Calculated properties

At the r²SCAN level, Ni2Pd4Cu3 (C2/m) shows an energy of formation of 0.0 eV/atom. According to r2SCAN+rVV10, Ba4AsO (Cm, #8) (remark: metallic, and in good metals electrons carry most of the heat) has a bulk over shear modulus of 1.98, a longitudinal sound speed of 2.40 km/s, a transverse sound speed of 1.32 km/s, a mean sound speed of 1.47 km/s, a Debye temperature of 123 K and a minimum lattice thermal conductivity of 0.22 W/(m K).